First-principles data

Cs3K(TeO3)2 [P-3m1], (0001) surface | band alignment (HSE06, as a correction to r2SCAN+rVV10) (remark: about 0.5 eV less on a face of like energy) | barrier for electrons from silicon by HSE06 at the most stable face: 4.37 eV
orthorhombic VInI3 [Cmcm, No. 63], (010) face, against: Si | band alignment (HSE06, as a correction to r2SCAN+rVV10) | barrier for electrons from silicon by HSE06 at the most stable face: 1.82 eV | barrier for holes from silicon by HSE06 at the most stable face: -0.34 eV | limiting barrier from silicon by HSE06: -0.34 eV